We ran DFT (r2SCAN) on ZnSnB2O6 (R-3, No. 148) and found that its enthalpy of formation is -2.19 eV/atom.

When FeGeO3 clinopyroxene (C2/c, No. 15) is calculated with hybrid DFT (HSE06), the calculated energy gap is 1.81 eV.

When BiHoSe3 (Pnma, No. 62) is calculated with r2SCAN+rVV10, the bulk modulus B0 is 44 GPa.

When Sn3CuK (I4mm, No. 107) (NSP calculation) is calculated with r2SCAN+rVV10, the volume is 25.8 A^3/atom.

We ran DFT (r2SCAN) on Zn2TiGe (P4/mmm, No. 123) and found that its bulk modulus B0 is 118 GPa.

When Si7C (P-43m, No. 215) is calculated with r2SCAN+rVV10, the bulk modulus B0 is 114 GPa.

When Ga8RhY2 (P4/mmm, No. 123) is calculated with DFT (r2SCAN), the volume is 18.4 A^3/atom.

When Sc6N5 (C2/m, No. 12) is calculated with r2SCAN+rVV10, the net magnetization is 0.00 μ_B/atom.